formula, symmetry, case, theory, remark, ¹⁹⁹Hg principal hyperfine constant A_1 (smallest in magnitude) [MHz], ¹⁹⁹Hg principal hyperfine constant A_2 (middle in magnitude) [MHz], largest principal ¹⁹⁹Hg hyperfine interaction constant by absolute value [MHz]
wurtzite GaN, P63mc, "Hg on Ga's site, charge +1, spin 1, about Cs symmetry, nucleus: Hg with 4 N at 2.12 to 2.29 Å, part of the defect, 2.28 Å from the atom with the most spin", HSE06 hybrid DFT, the isotropic part lacks core polarization, -1524, -1540, -1652